First-principles data

r2SCAN+D3(BJ) gives a sheet of MoReS4 [Pc] (1 layer) a mean nearest-neighbour distance of 2.377 Å, a height difference Δz between the highest and lowest atoms of 3.235 Å, a unit-cell edge length a of 5.452 Å and a unit-cell edge length b of 6.380 Å.

DFT-PBEsol gives Y3PtIn3Sn2 [P-62m] a density of states within about 0.2 eV of the Fermi energy of 0.589 states/eV per atom, a Hill shear modulus of 31.74 GPa, an isotropic Young's modulus in the Voigt–Reuss–Hill (VRH) scheme of 83.29 GPa, an elastic constant C11 of 101.5 GPa, an elastic constant C12 of 64.81 GPa and an elastic constant C13 of 49.94 GPa.

DFT (r2SCAN) predicts that Zn at the In position in In2GaP2Sb [No. 119] (substituted fraction x = 1/10) has a substitution energy of 0.17 eV.

PET-OMAD-S (machine-learned potential) predicts that S at the Se position (site 4 of 6) in Cu3GaAl2Se6 [No. 5] (substituted fraction x = 1/12) has a substitution energy of -0.37 eV.

DFT (r2SCAN) gives the (10-11) surface of HfZr2 [P6/mmm] (10.0 Å film) a density of states within about 0.2 eV of the Fermi energy of 1.298 states/eV per atom.

hybrid DFT (HSE06) predicts that a neutral Nb vacancy (site 5 of 5) in Nb14WFe [P4/mmm] (32-atom cell, from the pure elements) (remark: doubtful: it includes the strain energy of another functional's geometry) has a defect formation enthalpy ΔH_f of 1.29 eV.

HSEsol predicts that Mg2Nb2O7 [No. 12] has a calculated minimum direct energy gap of 5.226 eV.

GAM gives a (10-10)-cut slab of PtAg5 (thickness ≈ 13 Å, indexed as {11-20} in the underlying hexagonal cell, Hg substituted for the outermost Ag) a calculated band gap of 0.00 eV.

hybrid DFT (HSE06) predicts that a neutral Hf monovacancy in HfAuAg [No. 107] (27-atom simulation cell, with respect to the elemental phases) (remark: doubtful: it includes the strain energy of another functional's geometry) has a defect formation enthalpy ΔH_f of 0.67 eV.

hybrid DFT (HSE06) predicts that the (11-20) surface of LaFeO3 [R-3c] (8.2 Å film) has a largest on-site spin moment of 3.943 μ_B.

SevenNet-l3i5 (machine-learned potential) gives Mg2Zn3S2Te3 [No. 160] a formation energy from the elements of -0.74 eV/atom.

r2SCAN+D4 predicts that K substituting for Ba in Ba2MgZn3Si4 [P-4m2] (1 in 8) (remark: doubtful) has a density of states within about 0.4 eV of the Fermi energy of 0.240 states/eV per atom.

HISS predicts that the (101) surface plane of FeZn [No. 123] (slab thickness = 10.5 Å) (remark: doubtful: the cells may be in different spin or electronic states, so their differences needn't come from the stated change) has a density of states within about 0.2 eV of the Fermi energy of 0.219 states/eV per atom, an electron spin polarization in an energy window around E_F of 3.78 % and a largest on-site spin moment of 3.279 μ_B.

DFT (r2SCAN) predicts that In at the Si position in Cd4SiSe6 [No. 9] (substituted fraction x = 1/4) has a unit-cell edge length a of 12.96 Å, a unit-cell edge length b of 7.441 Å, a cell parameter along the c axis of 13.08 Å, a doped-site bond distance d_avg, averaged over the 4 nearest neighbours of 2.544 Å and a relative change in mean atomic volume of 1.135 %.

DFT (r2SCAN) gives Ge at the P position in Zn2MnPN4 [No. 42] (substituted fraction x = 1/4) (remark: doubtful) a net spin magnetization integrated over the cell of 0.441 μ_B and a largest on-site spin moment of 3.507 μ_B.

DFT (r2SCAN) predicts that Pd13Te3 [No. 227] has a density of states within about 0.4 eV of the Fermi energy of 0.579 states/eV per atom.

PET-OMAD-S+D3(BJ) (machine-learned potential) predicts that InSnTe [R-3m] has a softest optical mode frequency at q = 0 (negative if unstable) of 30.33 1/cm.

MACE-MPA-0+D3(BJ) (machine-learned potential) gives Tl at the In position (next to 4 P) in AgIn3P2Se2 [No. 115] (substituted fraction x = 1/12) a substitution energy of 0.87 eV.

HISS+SOC predicts that Ru2B3 [No. 194] has a density of states within about 0.4 eV of the Fermi energy of 0.148 states/eV per atom.

DFT-PBEsol predicts that the (100) surface plane of MgAg8Sn2 [No. 12] (slab thickness = 14.6 Å) has an E_vac − E_F of 4.33 eV.

HSE12s gives the (001) surface plane of orthorhombic SrSnO3 [No. 62] (slab thickness = 11.4 Å) an EA of 4.02 eV.

DFT-PBEsol predicts that the (100) surface plane of Pd6Cu2Ge [No. 12] (slab thickness = 8.0 Å) (remark: doubtful) has a density of states within about 0.2 eV of the Fermi energy of 0.682 states/eV per atom.

DFT (r2SCAN) gives a neutral Ca-on-Bi antisite in CaRuBi2O8 [P2/m] (24-atom cell, from the pure elements) a defect formation enthalpy ΔH_f of -3.41 eV.

evGW@r2SCAN predicts that InAlP2 [No. 8] has a calculated largest gap near E_F of 2.260 eV and a calculated energy gap between occupied and unoccupied states of 2.260 eV. In experiments on Al0.5In0.5P (alloy, F-43m), the smallest direct gap is 2.61 eV (film, 6e+17 carriers per cm³, p-type cladding layer in laser structure, photoreflectance).

HISS gives the (100) surface of Ag2SnTe3 [Cmc21] (20.2 Å film) an ionization potential (IP) of 5.49 eV.

PBEsol+DMFT predicts that Ti3Ag4 [I4/mmm] has a max. long-lived d moment (PM state) of 0.660 μ_B and a largest instantaneous d-shell magnetic moment of 1.792 μ_B.

DFT (r2SCAN) predicts that a neutral Au-on-Sn antisite (next to 4 Au, 3 Sb and 3 Sn) in Au2InSn2Sb [R3m] (24-atom cell, from the pure elements) (remark: doubtful) has a defect formation enthalpy ΔH_f of -0.17 eV.

SevenNet-0 (machine-learned potential) predicts that Ni2SnSb [Pmmn] has a softest optical mode frequency at q = 0 (negative if unstable) of 55.38 1/cm.

hybrid DFT (HSE06) gives the (100) surface plane of KP [No. 19] (slab thickness = 12.0 Å) an EA of 2.43 eV.

DFT (r2SCAN) predicts that the (010) surface plane of Sc5BiSe4 [No. 71] (slab thickness = 8.3 Å) has a mean nearest-neighbour distance of 2.687 Å, a vertical distance between the film's topmost and bottommost nuclei of 6.361 Å and a shortest interatomic contact of 2.540 Å.

MACE-MPA-0+D3(BJ) (machine-learned potential) gives InGeS3 [No. 12] (remark: without LO-TO splitting) a highest-frequency Γ mode without LO–TO splitting of 369 1/cm.

r2SCAN+D3(BJ)-ATM gives N at the O position (4-fold site) in BaCaCuBiO5 [No. 99] (substituted fraction x = 1/20) (remark: doubtful) a net spin magnetization integrated over the cell of 0.655 μ_B and a largest on-site spin moment of 0.121 μ_B.